formula	case	theory	remark	result
hydrogen interstitial (H_i) in a-In-Ga-Zn-O with In:Ga:Zn = 2:3:1	sample mean	HISS + transition-state theory with r²SCAN prefactors	a learned potential made the glass; the activation energy is too high, to judge by measurements	E$_{a}$ from an Arrhenius fit of the defect diffusivity over 100–400 °C, charge state +1 1.44 eV
missing oxygen atom in amorphous In-Ga-Zn oxide with In, Ga and Zn in the atomic ratio 3:1:2	independent structural model 2 with 168 atoms	DD-PBE0 + transition-state theory with r²SCAN prefactors	a learned potential made the glass; not checked against measurements	E$_{a}$ from an Arrhenius fit of the defect diffusivity over 100–400 °C, charge state +2 1.43 eV; log10 of the frequency factor D$_{0}$ for diffusion in cm²/s, charge +2, 100–400 °C -2.0
interstitial H in amorphous In-Zn oxide (In:Zn = 5:1)	174-atom sample no. 4	HISS + transition-state theory with r²SCAN prefactors	a learned potential made the glass; the activation energy is too high, to judge by measurements	E$_{a}$ from an Arrhenius fit of the defect diffusivity over 100–400 °C, charge state +1 1.56 eV; log10 of the frequency factor D$_{0}$ for diffusion in cm²/s, charge +1, 100–400 °C -0.7
oxygen vacancy in low-density amorphous InGaZnO$_{4}$ (5.53 g/cm³)	independent structural model 3 with 168 atoms	DD-PBE0 + transition-state theory with r²SCAN prefactors	a learned potential made the glass; not checked against measurements; corrected for the glass's own relaxation	E$_{a}$ from an Arrhenius fit of the defect diffusivity over 100–400 °C, charge state +2 1.23 eV; log10 of the frequency factor D$_{0}$ for diffusion in cm²/s, charge +2, 100–400 °C -2.0
H_i defect in amorphous In-Ga oxide, cation ratio In:Ga = 1:5	sample mean	HSE06 (relaxed in HSE06) + transition-state theory with r²SCAN prefactors	a learned potential made the glass; the activation energy is too high, to judge by measurements	E$_{a}$ from an Arrhenius fit of the defect diffusivity over 100–400 °C, charge state +1 1.37 eV
oxygen vacancy in amorphous mixed In–Ga oxide, metal ratio In:Ga = 1:1	independent structural model 3 with 180 atoms	DD-PBE0 + transition-state theory with r²SCAN prefactors	a learned potential made the glass; not checked against measurements; the highest saddle's energy is only estimated; corrected for the glass's own relaxation	E$_{a}$ from an Arrhenius fit of the defect diffusivity over 100–400 °C, charge state +2 1.64 eV; log10 of the frequency factor D$_{0}$ for diffusion in cm²/s, charge +2, 100–400 °C -2.1
missing oxygen atom in amorphous In-Ga-Zn oxide with In, Ga and Zn in the atomic ratio 4:1:1	independent structural model 1 with 174 atoms	r²SCAN + transition-state theory	a learned potential made the glass; not checked against measurements	E$_{a}$ from an Arrhenius fit of the defect diffusivity over 100–400 °C, charge state +2 1.23 eV; log10 of the frequency factor D$_{0}$ for diffusion in cm²/s, charge +2, 100–400 °C -1.5
oxygen vacancy in amorphous mixed Ga–Zn oxide, metal ratio Ga:Zn = 1:5	independent structural model 5 with 150 atoms	DD-PBE0 + transition-state theory with r²SCAN prefactors	a learned potential made the glass; not checked against measurements	E$_{a}$ from an Arrhenius fit of the defect diffusivity over 100–400 °C, charge state +2 1.49 eV; log10 of the frequency factor D$_{0}$ for diffusion in cm²/s, charge +2, 100–400 °C -1.4